{"compound": "cubic Co₃V", "space_group": "No. 221", "system": "Re substituting for vanadium, 1 in every 8 substituted", "method": "rev-vdW-DF2", "remark": "doubtful: it includes the strain energy of another functional's geometry", "ΔE_sub [eV]": 0.8}
{"compound": "Ba2ZnO3", "space_group": "C2/c", "system": "Cs substituting for Ba (site 1 of 2), 1 in 8", "method": "SevenNet-l3i5 (machine-learned potential)", "ΔE_sub [eV]": 3.3}
{"compound": "tetragonal CuRh₃", "space_group": "No. 139", "system": "Ni substituting for Cu, 1 in every 8 substituted", "method": "PBEsol", "ΔE_sub [eV]": 0.0}
{"compound": "Sc3Au2Ga4", "space_group": "C2/m", "system": "Ge substituting for Ga (next to 1 Au and 2 Ga), 1 in 16", "method": "PBEsol", "ΔE_sub [eV]": 0.1}
{"compound": "tetragonal AlNbPd₂", "space_group": "No. 123", "system": "Ge substituting for Al, 1 in every 8 substituted", "method": "HSE06", "ΔE_sub [eV]": 1.4}
{"compound": "2H-BaNiO₃", "system": "Zn substituting for Ni, 1 in every 6 substituted", "method": "r2SCAN", "ΔE_sub [eV]": 2.0}
{"compound": "trigonal Hf₃S₂Se₈Sn₂", "space_group": "No. 164", "system": "Sb substituting for Sn, 1 in every 6 substituted", "method": "r2SCAN", "remark": "doubtful: it includes the strain energy of another functional's geometry", "ΔE_sub [eV]": 1.0}
{"compound": "rhombohedral Sb₂SnTe₄", "space_group": "No. 166", "system": "Ru substituting for Sb, 1 in every 8 substituted", "method": "OFR2", "remark": "doubtful: it includes the strain energy of another functional's geometry", "ΔE_sub [eV]": 0.6}
{"compound": "stannite Cu2CdGeSe4", "space_group": "I-42m", "system": "Al substituting for Ge, 1 in 4", "method": "r2SCAN", "ΔE_sub [eV]": -1.6}
{"compound": "hexagonal MoS₈Ta₂W", "space_group": "No. 187", "system": "Nb substituting for W, 1 in every 4 substituted", "method": "r2SCAN+D3(BJ)", "ΔE_sub [eV]": -1.0}
{"compound": "Sb4Te3", "space_group": "C2/m", "system": "Pb substituting for Sb (site 4 of 4), 1 in 24", "method": "BEEF-vdW", "ΔE_sub [eV]": -0.5}
{"compound": "rhombohedral Hf₂InN", "space_group": "No. 166", "system": "As substituting for N, 1 in every 7 substituted", "method": "PBEsol", "ΔE_sub [eV]": 3.7}
{"compound": "Chevrel-phase Mo₃Se₄", "system": "C substituting for Se (3-fold site), 1 in every 16 substituted", "method": "HSE06", "ΔE_sub [eV]": 2.8}
{"compound": "monoclinic AlAs₃Ga₃P", "space_group": "No. 7", "system": "Sn substituting for Al, 1 in every 4 substituted", "method": "MACE-MPA-0+D3(BJ) (machine-learned potential)", "ΔE_sub [eV]": 0.4}
{"compound": "cubic Co₄CuTa", "space_group": "No. 216", "system": "Li substituting for Cu, 1 in every 4 substituted", "method": "LDA", "remark": "doubtful: it includes the strain energy of another functional's geometry", "ΔE_sub [eV]": 0.0}
{"compound": "orthorhombic Ba₂Pd₃Sb₄Y", "space_group": "No. 21", "system": "Ag substituting for Pd (4-fold site), 1 in every 9 substituted", "method": "SevenNet-l3i5 (machine-learned potential)", "ΔE_sub [eV]": 0.4}
{"compound": "double perovskite Ba₂EuO₆Sb", "system": "Cs substituting for Ba, 1 in every 8 substituted", "method": "r2SCAN", "ΔE_sub [eV]": 3.9}
{"compound": "orthorhombic AgAsS", "space_group": "No. 62", "system": "Bi substituting for As, 1 in every 8 substituted", "method": "PBEsol", "ΔE_sub [eV]": 0.1}
{"compound": "monoclinic Li₂NbO₃", "space_group": "No. 12", "system": "In substituting for Nb, 1 in every 6 substituted", "method": "HSE06", "ΔE_sub [eV]": 3.0}
{"compound": "monoclinic La₂O₆TiZn", "space_group": "No. 14", "system": "Hf substituting for La, 1 in every 8 substituted", "method": "r2SCAN+D3(BJ)", "ΔE_sub [eV]": 2.3}
{"compound": "tetragonal Al₄MoTi", "space_group": "No. 119", "system": "W substituting for Mo, 1 in every 4 substituted", "method": "OFR2", "remark": "doubtful: it includes the strain energy of another functional's geometry", "ΔE_sub [eV]": 0.5}
{"compound": "hexagonal PtRu₅", "space_group": "No. 189", "system": "Au substituting for Ru (next to 3 Pt and 9 Ru), 1 in every 30 substituted", "method": "HSE06", "ΔE_sub [eV]": 1.8}
{"compound": "tetragonal CaLa₂Se₄", "space_group": "No. 122", "system": "I substituting for Se, 1 in every 16 substituted", "method": "r2SCAN+D3(BJ)", "ΔE_sub [eV]": 1.8}
{"compound": "monoclinic Al₈Mo₂Ti", "space_group": "No. 8", "system": "Fe substituting for Mo (next to 12 Al), 1 in every 10 substituted", "method": "SevenNet-l3i5 (machine-learned potential)", "ΔE_sub [eV]": 0.9}